Calculated properties

| Compound | Case | Theory | First adiabatic ionization energy [eV] |
|---|---|---|---|
| gaseous SiOF | name: fluorooxosilicon | r²SCAN-D4//ωB97X-D3(BJ) | 10.22 |